DFT results

When the (001) surface plane of Sr5Rh14B10 (Fmmm, no. 69) (terminated by a half-occupied layer of Rh, with Sr beneath) is calculated with DFT (r2SCAN), the E_vac − EF is 3.16 eV.
When the (131) surface plane of Sr3Ir2C (C2/c, no. 15) (terminated by Sr (out of Sr3Ir2C), with Sr2Ir2C (out of Sr3Ir2C) and Sr3Ir2C beneath) is calculated with DFT (r2SCAN), the E_vac − EF is 2.59 eV.